With rev-vdW-DF2, we obtain for the band of the bend of SiH bonded to Ge and two Si (2 modes per cell) at the reacting site before the step SiH4(g) → SiH3* + H* (at two bonded surface atoms (bare Ge and bare Ge)) on otherwise H-covered Si(110) (1.3 nm² cell) (remark: not checked against measurements) an IR intensity per cell from the dynamic dipole normal to the surface of 1.3 km/mol.